Computed values

r2SCAN meta-GGA gives Be2Pd3Pr (Pnma, #62) a shear modulus of 27 GPa and a Young's modulus of 76 GPa. DFT (PBEsol) predicts that N18Si17SnTi36 (P-6m2, #187) has a shear modulus of 117 GPa and a Young's modulus of 292 GPa.